DFT results

Formula & Space group & Method & Remark & Magnetic moment [μB per atom] \\
\hline
Cu1 K1 S1 & P4/nmm, No. 129 & r2SCAN & - & 0.00 \\
potassium pentasulfide (K2S5) & P212121, No. 19 & r²SCAN+rVV10 & - & 0.00 \\
SnTe & Pm-3m & r2SCAN & - & 0.00 \\
Ge1 K2 P2 & Ibam, No. 72 & r²SCAN+rVV10 & - & 0.00 \\
Ag1 Bi2 K1 S4 & Cmc21, No. 36 & r2SCAN & - & 0.00 \\
As2 Pd1 Rb1 Ta1 & I-4m2, No. 119 & r²SCAN+rVV10 & - & 0.00 \\
Ti5Ga4 & P63/mcm & r2SCAN & the magnetic order is undecided & 0.27 \\
O4 Sn1 Tl4 & I41/a, No. 88 & r2SCAN & - & 0.00 \\
K3AsSe3 & P213 & r²SCAN+rVV10 & - & 0.00 \\
Rh1 Si1 V1 & Pnma, No. 62 & r2SCAN & - & 0.00 \\
Al1 Sb1 Te1 Zn1 & R3m, No. 160 & r2SCAN & - & 0.00 \\
K2 Mg2 Na3 P2 & I4/mmm, No. 139 & r²SCAN+rVV10 & - & 0.00 \\
anti-Ruddlesden-Popper Ca4Sb2O & I4/mmm, No. 139 & r2SCAN & - & 0.00 \\
B1 K2 Na1 P2 & C2/m, No. 12 & r²SCAN+rVV10 & - & 0.00 \\
Ag1 Na1 O8 Re2 & I-4, No. 82 & r²SCAN+rVV10 & - & 0.00 \\
Ba8 Hf1 O24 Sn7 & P4/mmm, No. 123 & r2SCAN & - & 0.00 \\